DFT results

Task: estimate the DFT (r2SCAN) result for Ag₃SbS₄ (space group I-42m, #121).
Answer: slope of ω(P) for the highest-energy phonon 6.6 cm-1/GPa, Grüneisen parameter γ_i of the highest-wavenumber mode 1.05, minimum Grüneisen coefficient of vibrational modes with wavenumbers of at least 50 cm-1 0.3 and volumetric elastic modulus 54 GPa

Q: What does DFT (r2SCAN) give for CaSeO₃ (calcium selenite) (space group P2₁/c, #14)?
A: The slope of ω(P) for the highest-energy phonon is 4.7 cm-1/GPa, the Grüneisen parameter γ_i of the highest-wavenumber mode is 0.33, the minimum Grüneisen coefficient of vibrational modes with wavenumbers of at least 50 cm-1 is 0.2 and the volumetric elastic modulus is 59 GPa.

Q: What does DFT (r2SCAN) give for SnP2O7 (space group P-1)?
A: The slope of ω(P) for the highest-energy phonon is 4.3 cm-1/GPa, the Grüneisen parameter γ_i of the highest-wavenumber mode is 0.15 and the volumetric elastic modulus is 42 GPa.

Q: What does DFT (r2SCAN) give for Sc2MoO6 (space group P42/mnm)?
A: The slope of ω(P) for the highest-energy phonon is 5.0 cm-1/GPa, the Grüneisen parameter γ_i of the highest-wavenumber mode is 1.16, the minimum Grüneisen coefficient of vibrational modes with wavenumbers of at least 50 cm-1 is -6.7 and the volumetric elastic modulus is 194 GPa.

Q: What does r²SCAN+rVV10 give for BiSb₂Te₃ (space group P-3m1, #164)?
A: The slope of ω(P) for the highest-energy phonon is 0.0 cm-1/GPa, the Grüneisen parameter γ_i of the highest-wavenumber mode is -0.01, the minimum Grüneisen coefficient of vibrational modes with wavenumbers of at least 50 cm-1 is -0.01 and the volumetric elastic modulus is 30 GPa.

Q: What does DFT (r2SCAN) give for Hf₂Ge (space group I4/mcm, #140)?
A: The slope of ω(P) for the highest-energy phonon is 3.2 cm-1/GPa, the Grüneisen parameter γ_i of the highest-wavenumber mode is 1.83, the minimum Grüneisen coefficient of vibrational modes with wavenumbers of at least 50 cm-1 is 1.2 and the volumetric elastic modulus is 141 GPa.

Task: estimate the DFT (r2SCAN) result for HfVSi (space group P4/nmm).
Answer: slope of ω(P) for the highest-energy phonon 3.2 cm-1/GPa, Grüneisen parameter γ_i of the highest-wavenumber mode 1.40, minimum Grüneisen coefficient of vibrational modes with wavenumbers of at least 50 cm-1 1.04 and volumetric elastic modulus 171 GPa

Task: estimate the DFT (r2SCAN) result for 4H-germanium.
Answer: slope of ω(P) for the highest-energy phonon 4.3 cm-1/GPa, Grüneisen parameter γ_i of the highest-wavenumber mode 1.04, minimum Grüneisen coefficient of vibrational modes with wavenumbers of at least 50 cm-1 -1.1 and volumetric elastic modulus 72 GPa
As measured, Ge (Fd-3m) has a bulk modulus of 77.2 GPa (isothermal).

Q: What does r²SCAN+U give for CrWO₄ (space group Cmmm, #65)?
A: The slope of ω(P) for the highest-energy phonon is 4.7 cm-1/GPa, the Grüneisen parameter γ_i of the highest-wavenumber mode is 1.38, the minimum Grüneisen coefficient of vibrational modes with wavenumbers of at least 50 cm-1 is -3.6 and the volumetric elastic modulus is 242 GPa.

Task: estimate the DFT (r2SCAN) result for GdRh3C (space group Pm-3m).
Answer: slope of ω(P) for the highest-energy phonon 8.0 cm-1/GPa, Grüneisen parameter γ_i of the highest-wavenumber mode 5.49, minimum Grüneisen coefficient of vibrational modes with wavenumbers of at least 50 cm-1 0.8 and volumetric elastic modulus 209 GPa

Task: estimate the DFT (r2SCAN) result for YMn₈Fe₄ (space group Cm, #8).
Answer: slope of ω(P) for the highest-energy phonon 5.0 cm-1/GPa, Grüneisen parameter γ_i of the highest-wavenumber mode 1.33, minimum Grüneisen coefficient of vibrational modes with wavenumbers of at least 50 cm-1 0.6 and volumetric elastic modulus 81 GPa

Task: estimate the r²SCAN+rVV10 result for ordered InAs₀.₇₅P₀.₂₅ (space group Pmm2, #25).
Answer: slope of ω(P) for the highest-energy phonon 6.7 cm-1/GPa, Grüneisen parameter γ_i of the highest-wavenumber mode 1.35, minimum Grüneisen coefficient of vibrational modes with wavenumbers of at least 50 cm-1 -2.1 and volumetric elastic modulus 63 GPa